DFT results

formula & method & remark & formation energy when neutral (from diamond-structure Ge) [eV] \\
\hline
an adatom of Ge on free-standing monolayer h-BN & rev-vdW-DF2 & not checked against measurements & 3.18 \\